Computed values

crystal & space group & functional & result \\
\hline
LiCuSb & F-43m & r²SCAN & formation enthalpy -0.35 eV atom⁻¹ \\
L21 Ni$_{2}$HfAl & - & r²SCAN & total magnetic moment per atom 0.00 μB per atom \\